First-principles data

Q: What does PBEsol ΔSCF on r²SCAN geometries give for a Sn vacancy (V_Sn) in rutile SnO2 (space group P42/mnm) (charge -4, atom: O with 2 Sn at 1.92 to 1.95 Å, 2.2 Å from the defect) (remark: such values missed their lab check)?
A: The core-level O 1s binding-energy shift (relative to the perfect crystal) is -2.77 eV.

Task: estimate the transition-state theory on rev-vdW-DF2//r²SCAN+rVV10 result for the reaction Ru(tmm)(CO)3 → Ru(tmm)(CO)2* + CO* (Ru(tmm)(CO)3 = tricarbonyl(trimethylenemethane)ruthenium) at a full inhibitor layer of methanethiol (bound by MeSH → CH3S* + ½ H2; 6.2 per nm²) on bare (100) face of TiN (1.78 nm² cell, gas at 10 Pa) (remark: not checked against measurements; from a constrained structure, not a true saddle; the product can fall back, so it assumes a further step that takes 1 s; with estimated vibrations).
Answer: log10 of the net rate per site in s⁻¹, ignoring competing reactions (150 °C) -27.0, log10 of the net rate per site in s⁻¹, ignoring competing reactions (250 °C) -24.4 and log10 of the net rate per site in s⁻¹, ignoring competing reactions (350 °C) -22.7

Task: estimate the r2SCAN result for an O vacancy near the interface of SiO2 on Si0.5Ge0.5(001) strained to Si (4.5 Å into the amorphous SiO2 from interface 2, at a site bonded to 2 Si) (remark: one site in one model; one charge is only metastable; the same calculation in HSE06 missed its lab check).
Answer: transition level above valence band of Si0.5Ge0.5 (+1/0) -2.54 eV

Task: estimate the HSE06 result for the Si-vacancy pair (Si_N–V_N) in beta-Si3N4 (on the N site with 3 Si neighbours at a mean 1.74 Å and the N site with 3 Si neighbours at a mean 1.74 Å, net spin 0 μB at charge 0 and 1 μB at charge -1, in a metastable form at charge 0) (remark: one charge is never the lowest (negative U); such barriers missed their lab check, and real ones can be far lower).
Answer: classical capture barrier from the configuration-coordinate curves (electron capture at charge 0) 1.64 eV, Marcus capture barrier (electron capture at charge 0) 1.57 eV and Marcus capture barrier (hole capture at charge -1) 1.56 eV

Q: What does scalar-relativistic PBE0 give for an isolated pair of neutral Ni and Bi atoms (lowest electronic state found, relative to the separate atoms) (remark: not checked against measurements)?
A: The interaction energy (0.8 Å apart) is 503.7 eV and the interaction energy (0.9 Å apart) is 311.2 eV.

Q: What does r2SCAN give for an O atom (bonded to 2 In and 1 Ga; 2.90 Å from the defect) at an O vacancy holding one H (charge -1; as H on metal; the missing O was bonded to 2 In and 1 Ga; nearest metals In at 1.8 Å, In at 2.1 Å, Ga at 2.1 Å, In at 3.7 Å and Ga at 3.7 Å) in amorphous indium-gallium oxide (1:1 In:Ga) (remark: not checked against measurements; a learned potential made the glass; metals trap two of the electrons, and in HSE06 such forms are almost never as stable as charge +1; without the cell's charged background, about 0.2 eV higher per unit of positive charge; with the core hole its sign may differ)?
A: The initial-state O 1s binding-energy shift (relative to its element's mean in the defect-free film) is -0.23 eV and the initial-state O 1s binding-energy shift (relative to the same atom without the defect) is -0.07 eV.

Task: estimate the HSE06 on r²SCAN+rVV10 geometries result for a vacuum-separated ZrO2 (112) slab containing 8 cation planes and constructed from the tetragonal structure (space group P42/nmc) (indexed on a 3.6 × 3.6 × 5.2 Å cell, with 1 × (3 O replaced by 2 N) on each face per 37 Å² cell) (remark: not checked against measurements; it may have no barrier to the lower form; only metastable; the k-mesh can miss a band edge).
Answer: electron affinity (from the bulk band edge, face with the higher vacuum level) 1.03 eV and electron affinity (from the bulk band edge, face with the lower vacuum level) 0.84 eV

Q: What does RPBE//rev-vdW-DF2 give for the reaction Ru(Me-amd)2(CO)2* → Ru(Me-amd)(CO)2* + Me-amd* on Ru(0001) (Me-amd: N,N'-dimethylacetamidinate) (remark: this method puts whole depositions too far uphill)?
A: The reaction energy (each species adsorbed separately) is -1.39 eV.